Simulation summary

ordered Hf0.25Ti0.75C (space group R-3m), neutral C vacancy (V_C) / r2SCAN / change in total cell magnetization due to one vacancy 0.00 μB
NbSc7N8 (space group Fm-3m), neutral N vacancy (V_N) / r2SCAN / change in total cell magnetization due to one vacancy 0.00 μB